Calculations on the (010) face of NbO5V (space group #8) (film 9.3 angstroms in thickness) with HSE06 yield a computed Eg (direct) of 3.215 eV. Calculations on beta-BaZn2As2 (space group I4/mmm) with PBE yield an electronic density of states near the Fermi level (within about 0.4 eV) of 0.062 states/eV per atom. With r2SCAN, we obtain for the (001) face of rock-salt rubidium fluoride (film 8.6 angstroms in thickness) a VBM depth below vacuum of 6.08 eV. Calculations on a sheet of InGaSe2 (space group Pm) (1 layer) with PBE+D3(BJ) yield a computed bandgap of 1.74 eV. Calculations on the (110) face of ruthenium (Ru) (space group #225) (film 5.4 angstroms in thickness) with PBEsol (remark: doubtful: it includes the strain energy of another functional's geometry) yield a surface energy of 3.20 J/m². Calculations on GeSi3 (space group #115) with SevenNet-0 (machine-learned potential) yield a frequency of the highest optical mode at Γ in the computed cell of 384.2 cm⁻¹ and a ΔH_mix from the Fd-3m end members Ge and Si of -7.569 meV atom⁻¹. Calculations on the (11-20) surface of NbAlMo (space group P3m1) (11.3 Å film) with revPBE (remark: doubtful: it includes the strain energy of another functional's geometry) yield a surface energy of 2.12 J/m². With PBE, we obtain for AuNi (space group #166) a cell length a of 2.811 Å, a length of lattice vector c of 12.87 Å, a calculated density of 14.46 g/cm^3, a nearest-neighbor distance averaged over all atoms of 2.690 Å and a minimum atomic pair distance r_min of 2.690 Å.